Calculations on the band of the bend of SiH bonded to three Si (2 modes per cell) at the reacting site before the step Si-H* + BCl3 → Si-BCl2* + HCl on Si(100)-(2×1):H with one H bonded to each Si of every dimer (1.2 nm² supercell) with r2SCAN+rVV10 yield a harmonic band position averaged over modes with intensities as weights of 619 cm-1 and an ω$_{harm}$ (D in place of H) of 458 cm-1. Calculations on the Ge$_{\mathrm{Si}}$–C$_{\mathrm{Si}}$ center in alpha-quartz silica (P3$_{2}$21) (charge 0, C1 symmetry, local vibrational mode: the 2nd highest of 5, in a phonon gap) with PBEsol at r2SCAN's lattice (remark: its lab check passed, but had no case like this) yield a mode frequency (harmonic) of 992 cm-1.